Simulation summary

crystal  space group  system  functional  remark  result
L12 lanthanum tristannide  -  neutral point defect Vac(Sn), 32-atom cell, La-rich growth conditions  PBE  doubtful: it includes the strain energy of another functional's geometry  formation energy -0.4 eV
mullite-type Al4Bi2O9  -  -  HSEsol  -  calculated widest gap near the Fermi level 3.941 eV; calculated gap between filled and empty levels 3.941 eV
ilmenite lithium metaniobate  -  point defect H(O), site fraction 1/24  PBEsol  -  lattice constant a 5.168 Å; lattice constant c 14.24 Å; mean distance from the doped site to its 4 nearest neighbours 2.211 Å; change in volume per atom 0.242 %
orthorhombic GePt2Si  #26  -  PBE  doubtful: it includes the strain energy of another functional's geometry  formation energy -0.5 eV per atom
rocksalt zinc monoxide (001) surface  -  6.5 Å thick layer  PBE  -  mean distance to the nearest neighbour 2.145 Å; distance between the film's outermost nuclei 4.344 Å; shortest distance between two atoms 2.126 Å
orthorhombic Mo2Si6W (001) surface  #21  6.6 Å thick layer  PW91  doubtful: it includes the strain energy of another functional's geometry  surface energy 1.9 J/m²
monoclinic Co3FeNi3Pt  #12  -  PBEsol  -  density of states within about 0.4 eV of the Fermi level 1.089 states/eV per atom; spin polarisation near the Fermi level -58.41 %; largest spin moment on one atom 2.812 μB; energy of mixing from PtFeNi6 and PtFeCo6 in the Fm-3m structure -0.860 meV/atom
AlInPAs  Cm  -  PET-OMAD-S (machine-learned potential)  -  formation energy -0.3 eV per atom
Ta3Nb  Fm-3m  neutral Ta-on-Nb antisite, 32-atom cell  PBEsol  -  density of states within about 0.4 eV of the Fermi level 1.283 states/eV per atom
cubic zirconium oxide sulfide (001) surface  #198  8.6 Å thick layer  HSE06@PBE  -  calculated band gap 3.3 eV
B2 MoW  #221  -  r²SCAN  -  lattice constant a 3.164 Å; density 14.66 g/cm³; mean distance to the nearest neighbour 2.740 Å; shortest distance between two atoms 2.740 Å
tetragonal GeIrPd  #129  point defect Pb(Ge), site fraction 1/8  rVV10  -  density of states within about 0.4 eV of the Fermi level 0.678 states/eV per atom
In2GaSb3  P3m1  -  r²SCAN  doubtful  density of states within about 0.2 eV of the Fermi level 0.014 states/eV per atom
orthorhombic GeSi4Sn (010) surface  #44  6.0-Å-thick slab passivated with hydrogen  WC  -  calculated band gap 0.9 eV
HfSnS2Se2  P3m1  V substituting for Sn, 1 in 4  PBE+D3(BJ)  doubtful: the moment doesn't fit the electron count, so bands are partly filled on this k-mesh  net spin moment of the cell 0.802 μB; largest spin moment on one atom 0.718 μB
InTe  -  sheet  PBE  -  lattice constant a 4.366 Å; lattice constant b 7.552 Å; mean distance to the nearest neighbour 2.844 Å; height between the outermost atoms 5.585 Å; mean distance from Te to its 3 nearest neighbours 2.875 Å
orthorhombic AlSiY (100) surface  #63  6.0 Å thick layer  PBE  doubtful: it includes the strain energy of another functional's geometry  surface energy 1.3 J/m²
tetragonal Cd5S3Se2 (100) surface  #119  8.4 Å thick layer  LDA  -  electron affinity 4.5 eV
trigonal MoS3SeW  #156  neutral point defect Vac(S) (site 3 of 6), 36-atom supercell  PBE+D3(BJ)  -  mean outward shift of the defect site's first shell of neighbours -0.030 Å; largest shift of a host atom 0.031 Å
In2CS  R3m  -  PET-OMat-S (machine-learned potential)  -  volume 21 Å³ per atom
tetragonal AgCu (001) surface  #129  14.3 Å thick layer  LDA  -  work function 4.8 eV
elemental phosphorus  -  point defect Ge(P) in a sheet, site fraction 1/32  HSE06  -  electron affinity 5.0 eV
MnP-type palladium monosilicide (100) surface  #62  8.3 Å thick layer  PBEsol  -  mean distance to the nearest neighbour 2.403 Å; distance between the film's outermost nuclei 7.264 Å; shortest distance between two atoms 2.363 Å
GaAlTe2  P3m1  -  PBE+D3(BJ)  -  hole mass (harmonic mean over directions) 0.254 m_e